Computed values

AgAuSn8 in C222 / PBEsol / ρ 8.364 g/cm^3 / mean nearest-neighbour distance 2.859 Å / unit-cell edge length a 6.506 Å / b lattice parameter 11.68 Å / c 6.558 Å / ⟨d_NN⟩ (Ag site, 8-fold coordination) 2.880 Å
α-arsenic(II) sulfide / r2SCAN+D3(BJ) / hole effective mass m_h* harmonically averaged over directions 1.169 m₀
Ge₇C in P3m1, #156 / PBEsol / formation energy 0.35 eV per atom
TaSnS₃Se, atomically thin sheet, strained +1% along both in-plane axes / rSCAN (remark: doubtful) / E_vac − E_F 5.46 eV
ordered Ba₂Zr₀.₅Ti₀.₅SnO₆ in I4/mmm, #139 / PBEsol / electron effective mass 0.31 m₀
strontium lanthanum nickel oxide (SrLa₂NiO₅) in I4/mcm, #140 / PBE+U / net magnetic moment μ 0.22 μB per atom
yttrium scandium gallium nitride (YScGaN₃) in Pm, #6 / r2SCAN / computed lowest direct bandgap 1.461 eV
α-tungstic oxide in P4/nmm, #129, under biaxial strain of -4.5% in the (110) plane, other dimensions fixed / PBE / energy difference ΔE with respect to the unstrained lattice 99.90 meV atom⁻¹ / mean in-plane stress σ_∥ (positive = tensile) -28.35 GPa